Computed values

compound  symmetry  method  average QTAIM atomic volume of Cu [Å³]  average QTAIM atomic volume of Au [Å³]  average QTAIM atomic volume of Zn [Å³]
Zn6AuCu  P-1  r2SCAN meta-GGA  14.5  21.2  13.3